Crystal, Symmetry, System, Method, Remark, Conduction band minimum below the vacuum level [eV]
S₃SnSr₂(001), C2/c, 11.9 Å thick, HSEsol, -, 1.41
MgS₃Zn₂(100), I-4m2, 3.8 Å thick, AM05, -, 2.87
ordered Mg₀.₂₅Zn₀.₇₅O(010), P2₁/m, 6.0 Å thick, HSE06, -, 3.80
In3Al2P5, Cm, "(010) surface, 4.0 Å film", r2SCAN, -, 3.56
β-plumbic oxide(110), P4₂/mnm, 14.1 Å thick, HSE06, -, 7.76
BaCuFSe(100), P4/nmm, 8.3 Å thick, PBEsol, -, 1.91
MnS2O6F2, P-3, "sheet, 3 layers", r²SCAN+D3(BJ), -, 2.33
NaAgF2, C2/m, "(100) surface, 10.9 Å film", LDA, -, 4.26
Cd₂MgSTe₂(010), Cm, 4.4 Å thick, r²SCAN+D3(BJ)-ATM, -, 3.20
Ge₂O₃, -, 2D sheet, rMS-RPBEl, -, 1.91
Ag₂BaHfSe₄(010), I222, 11.4 Å thick, r2SCAN, -, 4.02
Cl₆Cs₂MnTl(110), Fm-3m, 7.5 Å thick, r2SCAN, -, 5.55
Ba2SrS3, P-3m1, "(10-10) surface, 7.6 Å film", HLE17, -, 2.72
PdF₄ (palladium(IV) fluoride), Cmce, "2D sheet, 2-layer", HISS, doubtful, 9.98
BeGeSb₂(110), I-42d, 4.1 Å thick, r2SCAN, -, 4.48
MgLa2O4, Cmce, "(110) surface, 5.0 Å film", v2-sregTM, -, 1.42
orthorhombic perovskite yttrium indate(100), -, 8.7 Å thick, HSE06, -, 3.41
Cs4TeHI, I4mm, "(100) surface, 5.6 Å film", HSE06, -, 0.79
As₄BeSn₂Zn(100), I-4, 11.4 Å thick, HSE06, -, 3.82
CdCl₂F₂Rb₂(100), I4/mmm, 6.9 Å thick, PBEsol, -, 2.39
RbScS2, -, "(11-20) film, about 10 Å thick, with K for the outermost Rb", PBEsol, -, 2.83
Sn2Pt2SSe7, Cm, "sheet, 2 layers", r²SCAN+rVV10, doubtful, 4.81
Ga2Al3P4As, Imm2, "(010) surface, 5.8 Å film", HSE06, -, 4.88
Br₂Cl₄Cs₂Hf(100), C2/m, 19.1 Å thick, r2SCAN, -, 2.19
Br₆GeTlY, -, "(11-20) slab, roughly 14 angstroms thick, using the ordered phase's crystallographic axes", PBEsol, -, 3.22
Br₃CsIn(10-10), R-3, 7.0 Å thick, HISS, -, 3.35
Hf3N4, R-3m, "(10-11) surface, 14.6 Å film", r²SCAN+SOC, -, 4.08
Al₂SrTe₄, -, "(100) slab, ≈12-Å-thick layer with the outermost Te substituted by Se, indices in the ordered crystal's lattice basis", TASK, -, 2.35
AlBaHSn(11-20), P3m1, 9.1 Å thick, mTASK, -, 2.37
Ca₅MgS₆(010), C2/m, 11.8 Å thick, TASK, -, 0.71
low-temperature orthorhombic sodium cyanide(001), Pmmn, 9.7 Å thick, HSE06, -, 2.00
O₆Ta₂V(010), C2/m, 5.6 Å thick, HSE06, -, 2.06